La2Co3Sn (No. 166)
functional: r2SCAN
ΔEf: -0.07 eV atom⁻¹

BaGa3Sn (No. 107)
functional: r2SCAN
ΔEf: -0.47 eV atom⁻¹

Mg2PbBi2 (P-3m1)
functional: r²SCAN+rVV10
ΔEf: -0.22 eV atom⁻¹

Cr6AlGe (No. 200)
functional: r2SCAN
ΔEf: 0.03 eV atom⁻¹

NaCa3Mg3FeSi8O24 (P2)
functional: r²SCAN+U
ΔEf: -3.13 eV atom⁻¹

Ti2TcRu (No. 225)
functional: r2SCAN
ΔEf: -0.70 eV atom⁻¹

YAgUS4 (No. 74)
functional: r²SCAN+rVV10
ΔEf: -1.63 eV atom⁻¹

SrV2F6 (P-31m)
functional: r²SCAN+U
ΔEf: -3.39 eV atom⁻¹